Calculated properties

## m-ZrO2, F_i–H_i center, charge +1, spin 1/2, about C1 symmetry, nucleus: O with 3 Zr at 2.07 to 2.18 Å and 1 O at 2.25 Å, 2.25 Å from the atom with the most spin
r2SCAN on HSE06 geometries results
remark: in a test radical the isotropic part was over 25% off the all-electron value
¹⁷O A_iso: -58.5 MHz
electron–nuclear dipolar coupling constant T for ¹⁷O (A∥ = A_iso + 2T): -35.7 MHz

## orthorhombic Pca2₁ HfO2, single-domain (101) epitaxial film at -1% in-plane biaxial strain, 1 ∥ long axis, 3 ∥ polarization defined relative to the fluorite phase
DFT-LDA results
remark: not checked against measurements
elastic stiffness coefficient c11 (Voigt notation): 454 GPa
elastic stiffness coefficient c22 (Voigt notation): 417 GPa
elastic stiffness coefficient c33 (Voigt notation): 405 GPa
elastic stiffness coefficient c23 (Voigt notation): 145 GPa
elastic stiffness coefficient c13 (Voigt notation): 146 GPa
elastic stiffness coefficient c12 (Voigt notation): 190 GPa

## diamond cubic Si (Fd-3m), Al_Si–C_Si center, charge -1, C3v symmetry, local vibrational mode: the 2nd highest of 2
r2SCAN meta-GGA results
Δω_harm (¹²C→¹³C at defect C): -18.1 cm⁻¹

## the gas-phase reaction Si(CH3)2(N(CH3)2)2 + Si(OH)(OSiH3)3 → Si(CH3)2(N(CH3)2)(OSi(OSiH3)3) + HN(CH3)2, second reactant: a molecular model of a lone silanol; surface modeled: silica
transition-state theory with Eckart tunneling on ωB97M-V//ωB97X-D3(BJ) results
remark: not checked against measurements; part of the path wasn't followed, so the barrier may be higher
log10(k∞/k_coll) at 100 °C: -11.9
log10(k∞/k_coll) at 200 °C: -11.3
log10(k∞/k_coll) at 300 °C: -10.9
log10(k∞/k_coll) at 400 °C: -10.6

## lone Cu atom on a substrate-free pristine 1H-WSe2 single layer, relaxed adsorption geometry
r2SCAN+rVV10 results
remark: this method missed its lab check
distance from the sheet's mid-plane: 2.97 angstrom

## N_O in amorphous In-Ga-Zn-O (In:Ga:Zn = 1:2:1), O site, d(Ga–O) = 1.84, 1.87 Å and d(Zn–O) = 2.33 Å in the defect-free cell
r2SCAN meta-GGA results
remark: a learned potential made the glass; not checked against measurements, and a related check on crystals missed; one site in one model
reaction energy Er for occupying the vacant O site from ½N2 (charge state going from 0 to -1, electron chemical potential at the CBM, negative if downhill): 0.37 eV
reaction energy Er for occupying the vacant O site from ½N2 (charge state going from +2 to -1, electron chemical potential at the CBM, negative if downhill): 0.65 eV

## amorphous In-Ga-Zn oxide (In:Ga:Zn = 2:1:1), Zn atom (bonded to 4 O and 1 H; to 5 O without the defect; 2.08 Å from the defect) at an O vacancy holding two H (charge +2; as one H on metal and a hydroxyl; the missing O was bonded to 2 Ga and 1 Zn; nearest metals Ga at 1.8 Å, Ga at 1.9 Å, Zn at 2.1 Å, Ga at 2.5 Å and Ga at 3.7 Å)
r2SCAN meta-GGA results
remark: such values missed their lab check; a learned potential made the glass
⁶⁷Zn C_Q: -39.8 MHz
ηQ: 0.87

## a-InGaZnO (In:Ga:Zn = 5:1:6), In atom (with a share of the trapped electrons; neighbours O at 2.15, 2.17, 2.18, 2.22 and 2.29 Å; nearest metal In at 2.94 Å; 1.89 Å from the defect) at an O vacancy holding one H (charge -1; as H on metal; the missing O was bonded to 2 In and 2 Zn; nearest metals In at 1.6 Å, In at 1.9 Å, In at 2.5 Å, Zn at 2.5 Å and Zn at 2.8 Å)
r2SCAN meta-GGA results
remark: not checked against measurements; a learned potential made the glass; it may ionize in a larger cell; metals trap two of the electrons, and in HSE06 such forms are almost never as stable as charge +1; includes a lasting rearrangement of the glass; without the cell's charged background, about 0.2 eV higher per unit of positive charge; with the core hole its sign may differ
initial-state ΔBE(In 1s) vs. the In mean in the defect-free film: -0.04 eV
defect-induced initial-state shift in the In 1s binding energy of the same atom: 0.45 eV

## an extra Ru atom in amorphous Ta2O5, charge +2, Fermi level at mid-gap, mean over cells' lowest sites
DD-PBE0 on r2SCAN geometries results
remark: not checked against measurements; a learned potential made the glass
solution energy relative to an isolated Ru atom: -4.93 eV

## AlWB (Cmcm)
LAK results
remark: not checked against measurements
areal ballistic conductance for transport normal to the (001) plane: 0.309 ×10¹⁵ S/m²
areal ballistic conductance for transport normal to the (100) plane: 0.432 ×10¹⁵ S/m²
areal ballistic conductance for transport normal to the (010) plane: 0.192 ×10¹⁵ S/m²
areal ballistic conductance for transport normal to the (110) plane: 0.423 ×10¹⁵ S/m²
areal ballistic conductance for transport normal to the (101) plane: 0.373 ×10¹⁵ S/m²
areal ballistic conductance for transport normal to the (011) plane: 0.304 ×10¹⁵ S/m²

## CoSi2 (Fm-3m), point defect Au_Co
optB86b-vdW on r2SCAN geometries results
remark: not checked against measurements
Au impurity formation energy, referenced to bulk Au and bulk Co: 1.99 eV

## a-InGaZnO (In:Ga:Zn = 4:1:1), O atom (bonded to 1 In and 2 Ga; 3.38 Å from the defect) at interstitial H (charge -1; as a hydroxyl; nearest metals In at 2.4 Å, In at 2.4 Å, In at 2.5 Å, In at 2.9 Å and Ga at 3.0 Å)
r2SCAN meta-GGA results
remark: not checked against measurements; a learned potential made the glass; metals trap two of the electrons, and in HSE06 such forms are almost never as stable as charge +1; includes a lasting rearrangement of the glass; without the cell's charged background, about 0.2 eV higher per unit of positive charge; with the core hole its sign may differ
initial-state ΔBE(O 1s) vs. the O mean in the defect-free film: 0.23 eV
defect-induced initial-state shift in the O 1s binding energy of the same atom: -0.34 eV

## Ru(PF3)5 adsorbed on Ru(0001)
optB88-vdW//rev-vdW-DF2 results
remark: the same calculation in rev-vdW-DF2 missed its lab check on binding energies
harmonic-oscillator adsorption free energy at 10 Pa, 200 °C: 0.68 eV
harmonic-oscillator adsorption free energy at 10 Pa, 300 °C: 0.96 eV
harmonic-oscillator adsorption free energy at 10 Pa, 400 °C: 1.24 eV

## AlCl2F adsorbate on γ-phase TiAl(110) with Al termination
r2SCAN+rVV10//rev-vdW-DF2 results
remark: the same calculation in rev-vdW-DF2 missed its lab check; the slab's lower magnetic state isn't used
Ead (negative = bound): -2.32 eV
formation energy relative to Al(s), HCl(g), HF(g) and H2(g): -5.67 eV

## CoAl (Pm-3m), free-standing 1.2 nm thick (110) film, 6 atomic layers, with 8.9 Cl atoms/nm² adsorbed in an ordered layer on the top face, 300 K, current along [001], by projection on atomic spheres
DFT (PBEsol) results
remark: the adsorbed atoms are so close that they probably repel and overlap
fraction of the ballistic conductance carried by the adsorbed Cl atoms: 1.6 %
ballistic conductance projected onto layer 1 from the top (Al + Co), normalized to the total: 20.1 %
ballistic conductance projected onto layer 2 from the top (Al + Co), normalized to the total: 15.0 %
ballistic conductance projected onto layer 3 from the top (Al + Co), normalized to the total: 9.4 %
ballistic conductance projected onto layer 4 from the top (Al + Co), normalized to the total: 9.9 %
ballistic conductance projected onto layer 5 from the top (Al + Co), normalized to the total: 14.2 %

## aqueous cleavage of the Si-O bond of Si(OSi(OH)3)2(OH)-OSi(OH)3 (a cluster model of SiO2) by OH⁻, with 3 extra explicit water molecules and 1 M etchant, via an associative route
ωB97M-V/C-PCM//B3LYP-D4 results
remark: this method missed its lab check; the change with temperature is unreliable
log10 of the Eyring rate constant per bond (s⁻¹) at 80 °C and 1 M etchant: 3.5

## amorphous Al2O3 with 7.2 OH/nm², reaction O-H* + MoCl5 → O-MoCl4* + HCl at a full inhibitor layer of ethanethiol (bound by EtSH + OH* → C2H5S* + H2O; 4.5 per nm²), lateral cell area: 1.11 nm²
r2SCAN+rVV10 results
remark: an unconfirmed saddle; one patch of a glass that a learned potential made; the slab has a lower form
q_Bader of the reacting O atom at the transition state: -1.23 e
q_Bader of the reacting H atom at the transition state: 0.51 e
q_Bader of the reacting Mo atom at the transition state: 2.09 e
q_Bader of the reacting Cl atom at the transition state: -0.54 e

## 4H-SiC, point defect Ti_i
HSE06 hybrid DFT results
r_min(Ti–C), charge state q = +4: 1.96 angstrom
r_min(Ti–C), charge state q = +3: 1.97 angstrom
r_min(Ti–C), charge state q = +2: 2.09 angstrom
r_min(Ti–C), charge state q = +1: 2.12 angstrom
r_min(Ti–C), charge state q = 0: 2.13 angstrom

## a-InGaZnO (In:Ga:Zn = 4:2:3), In atom (neighbours O at 2.05, 2.07, 2.13 and 2.14 Å; H at 2.00 Å; nearest metal In at 3.30 Å; 2.0 Å from the defect) at interstitial H (charge -1; as H on metal; nearest metals In at 2.0 Å, In at 2.0 Å, In at 2.3 Å, Zn at 3.0 Å and Zn at 3.0 Å)
LAK ΔSCF on r2SCAN geometries results
remark: not checked against measurements; a learned potential made the glass; usually not the lowest form at this charge; includes a lasting rearrangement of the glass; without the cell's charged background, about 0.2 eV higher per unit of positive charge
ΔBE(In 3d) relative to the In mean in the defect-free film: -0.14 eV

## α-quartz SiO2 (P3221), Os on Si's site, charge +1, spin 1/2, about C2 symmetry, nucleus: O with 2 Si at 1.60 to 1.63 Å, 3.47 Å from the atom with the most spin, mean of 2 alike
r2SCAN on HSE06 geometries results
¹⁷O NQCC: -5.12 MHz
spin-up minus spin-down electron count in the atom's Voronoi cell: 0.001 electrons

## the aqueous cleavage of the Sb-O bond of Sb(OH)2-OSb(OH)2 (a cluster model of the native oxide of a III-V compound of Sb) by HCl, 3 further explicit waters, etchant at 1 mol/L, its parts already together, associative path
ωB97M-V/SMD//B3LYP-D4 results
remark: this method missed its lab check; no saddle was found, so a constrained structure stands in for it
relative Gibbs energy of TS3 (Sb-O scission, 25 °C, separated reactants = 0): -0.7 kJ/mol

## rutile TiO2 codoped with 2 Al_Ti and 2 Ta_Ti per 8 f.u., lowest arrangement found, stress-free, space group Imma
r2SCAN+rVV10 results
remark: not checked against measurements
Al effective coordination number: 6
maximum displacement of aluminum atoms from their ideal sites: 0.00 angstrom
mean tantalum–ligand distance: 1.974 angstrom
shortest Ta bond length: 1.922 angstrom
Ta effective coordination number: 5.9
maximum displacement of tantalum atoms from their ideal sites: 0.13 angstrom

## [NbOF4(OH)]²⁻ dissolved in water, geometry: octahedral, multiplicity: 1
B3LYP-D4/C-PCM with no outer waters results
shortest Nb–F bond length: 1.983 angstrom
Nb–F bond length (max): 2.109 angstrom
Nb–oxo bond length: 1.764 angstrom
d(Nb–OH): 1.989 angstrom

## low-density amorphous InGaZnO4 (5.24 g/cm³), O atom (bonded to 1 Ga and 3 Zn; to 1 Ga and 2 Zn without the defect; 3.40 Å from the defect) at an O vacancy (charge +2; the missing O was bonded to 1 In, 2 Ga and 1 Zn; nearest metals Ga at 1.9 Å, Ga at 2.0 Å, Zn at 2.1 Å, In at 2.5 Å and Zn at 3.7 Å)
r2SCAN meta-GGA results
remark: not checked against measurements; a learned potential made the glass; includes a lasting rearrangement of the glass; without the cell's charged background, about 0.2 eV higher per unit of positive charge; with the core hole its sign may differ
initial-state ΔBE(O 1s) vs. the O mean in the defect-free film: 0.31 eV
defect-induced initial-state shift in the O 1s binding energy of the same atom: 0.39 eV

## Lu-doped α-PbO2-type TiO2 (2 Lu_Ti + 1 V_O per 8 f.u.), lowest in energy of the arrangements tried, cell shape and volume relaxed, space group P1
r2SCAN+rVV10 results
remark: not checked against measurements; the α-PbO2-type cell is probably only metastable; the α-PbO2-type cell is partly reconstructed; the α-PbO2-type cell's phonons weren't tested
shortest cell length: 4.686 angstrom
intermediate lattice parameter: 5.043 angstrom
length of the longest unit-cell vector: 5.325 angstrom
volume per formula unit: 31.37 Å³
maximum atomic displacement from ideal positions: 0.89 angstrom

## brookite-type TiO2 in which tin replaces 1 of the titanium atoms in 16 formula units, unstressed
HSE06 on r2SCAN+rVV10 geometries results
remark: the same calculation in r2SCAN+rVV10 missed its lab check; these methods wrongly put other TiO2 phases below rutile; the brookite cell's phonons weren't tested
total-energy difference (this phase minus rutile): -31.5 meV per formula unit

## F on the O site of o-Hf0.5Zr0.5O2 sandwiched between TiN(111) electrodes having 5.6 more O per nm², 6.3×10¹³ defects/cm² in orthorhombic Hf0.5Zr0.5O2, on sites bonded to 2 Hf and 1 Zr, 3.8 Å from the electrode's outermost atomic layer at interface 1
r2SCAN meta-GGA results
remark: one site in one model; the oxide holds a little charge at the Fermi level; only its sign was checked against measurements
ΔΦe, positive for increasing effective work function: -0.10 eV

## a free-standing (101) film of 6 cation layers cut from tetragonal (P42/nmc) HfO2, indexed on a 3.6 × 3.6 × 5.2 Å cell, bare, doped with 1 Ba for Hf and 1 O vacancy per 45 Å² cell, dopants in the second cation layer
one-shot HSE06 on r2SCAN+rVV10 orbitals and geometries results
remark: not checked against measurements; the doped film is only metastable; the k-mesh can miss a band edge
ionization energy of the surface near the dopants: 7.32 eV
IP (far surface): 7.91 eV
electron affinity Eea of the film face nearer the dopant atoms: 1.85 eV
surface electron affinity on the side of the slab furthest from the dopant atoms: 2.44 eV
calculated band gap (counting any surface states): 5.5 eV

## vacancy-compensated Yb-doped Pca2₁ Hf0.5Zr0.5O2, Yb on 18.8% of cation sites and vacancies on 4.69% of O sites, zero stress, single Hf13Zr13Yb6O61 SQS, single domain, axis 1 ∥ long axis, axis 3 ∥ P (fluorite reference)
DFT (PBEsol) results
remark: not checked against measurements; the polar phase is strongly distorted
piezoelectric stress constant e33: -0.42 C/m²
piezoelectric stress constant e31: 0.26 C/m²
piezoelectric stress constant e32: -0.59 C/m²
piezoelectric stress constant e15: 0.22 C/m²
piezoelectric stress constant e24: 0.83 C/m²

## Gd-doped monoclinic ZrO2 (P21/c) with Gd on 12.5% of cation sites and charge-compensating vacancies on 3.12% of O sites, in-plane lattice fixed to the polar phase's (001) plane at -2% biaxial strain, most stable orientation of this phase, one Zr28Gd4O62 special quasirandom structure
r2SCAN+rVV10 results
remark: not checked against measurements
mean strain-clamped static permittivity, electronic plus ionic: 18.8
static permittivity normal to the film at fixed strain, with its long axis along the film's normal and its twofold axis in the film's plane: 16.6
mean electronic dielectric constant: 4.77
ε_min^S (static, smallest principal value): 16.4
intermediate principal value of the clamped static dielectric tensor: 19.5
ε_max^S (static, largest principal value): 20.4

## SiH3OC(CH3)(CHC(CH3)(O)) surface species on Mo(321)
RPBE//rev-vdW-DF2 results
remark: the same calculation in rev-vdW-DF2 missed its lab check on binding energies; a lower, chelated state may have been missed; some starts fell apart, so it may be short-lived
harmonic-oscillator adsorption free energy at 10 Pa, 200 °C: -1.05 eV
harmonic-oscillator adsorption free energy at 10 Pa, 300 °C: -0.72 eV
harmonic-oscillator adsorption free energy at 10 Pa, 400 °C: -0.39 eV

## N vacancy near the heterointerface of Al0.25Ga0.75N grown pseudomorphically on GaN(0001), Al0.25Ga0.75N side of interface 1, which is the Ga-polar (0001) face of GaN, 6.0 Å in, 1 Al + 3 Ga nearest neighbours
HSE06 hybrid DFT results
remark: one site in one model; a metastable level; this method missed its lab check; includes rebonding
trap energy ET − Ev in GaN band-edge reference, vertical transition +3 → +2: 1.72 eV
reorganization energy in the final charge state, q = +3 → +2: 0.99 eV
trap energy ET − Ev in GaN band-edge reference, vertical transition +2 → +3: -0.23 eV
reorganization energy in the final charge state, q = +2 → +3: 0.97 eV
configuration coordinate displacement ΔQ for the +3/+2 transition: 4.0 amu^½ Å